compound & system & theory & remark & result \\
\hline
gaseous InMe2(OCH2CF3)⁻ & doublet, anion of: dimethyl(2,2,2-trifluoroethoxo)indium & ωB97X-D3(BJ) & - & Hirshfeld spin population on the 2,2,2-trifluoroethoxo ligand 0.06 \\
Σ19 (532)[-111] symmetric tilt grain boundary in diamond-cubic Si & - & r²SCAN & not checked against measurements & excess energy of the grain boundary per unit area 0.885 J m⁻²; grain boundary excess volume per unit area 0.13 Å \\
gaseous RuMeF & name: fluoro(methyl)ruthenium & ωB97M-V//ωB97X-D3(BJ) & - & C 2p component of the MO emptied upon vertical ionization 42 %; Ru 5s component of the MO emptied upon vertical ionization 30 %; Ru 4d component of the MO emptied upon vertical ionization 20 %; weight of the vertical-ionisation hole orbital outside the span of the occupied free-atom shells 5 %; RMS radius of the vertically ionized orbital 1.6 Å \\
gas-phase dissociative ionization e⁻ + TeH(NHMe) → TeH + NHMe⁺ (rearranged) + 2 e⁻ & - & B2GP-PLYP-D3(BJ)//ωB97X-D3(BJ) & not checked against measurements & thermochemical onset at 0 K 7.81 eV \\